DFT results

Ta2NiRhBe2 (Cmcm)
functional: r²SCAN
net magnetic moment: 0.0 μB/atom